Computed values

Q: What does DFT-PBE give for hexagonal MgCsCl3 (+0.5% biaxial strain in the (0001) plane)?
A: The out-of-plane strain normal to (0001) is -0.072 %.

Task: estimate the DFT-PBE result for GaAlCu2O4 in P-3m1 (-2% biaxial strain in the (0001) plane) (remark: doubtful).
Answer: out-of-plane strain normal to (0001) 0.723 %

Q: What does rev-vdW-DF2 give for hexagonal MoTe2 (-1.5% biaxial strain in the (0001) plane)?
A: The out-of-plane strain normal to (0001) is 0.788 %.

Task: estimate the DFT-PBEsol result for LaMg2Te3F in P-6m2 (+0.8% biaxial strain in the (0001) plane).
Answer: out-of-plane strain normal to (0001) -0.529 %